crystal	case	method	remark	shortest Cu–Cu bond [Å]	Cu-Cu bond length (max) [Å]	Cu–Al bond length to the adsorbate [Å]	Cu–Cl bond length to the adsorbate [Å]
clean Cu(111)	surface Cu atom (bonded to 9 Cu, and to Al and Cl of the adsorbate; 0.1 Å above the adsorbate-free surface's top heavy atom) beside reacted Al2Cl6 (split into Al2Cl5 (on Cu) and Cl (on Cu)), 1.14 nm⁻² coverage	r²SCAN+rVV10	other products may be lower	2.51	2.54	2.64	2.69